- diamond cubic Si, Ge interstitial (Ge_i), charge +1, spin 1/2, about C3v symmetry, nucleus: Si with 4 Si at 2.35 to 2.38 Å, 5.09 Å from the atom with the most spin: r²SCAN on HSE06 geometries (remark: this charge is never the stable one; probably depends on the cell's size) integrated spin magnetization in the atom's Voronoi volume 0.033 electrons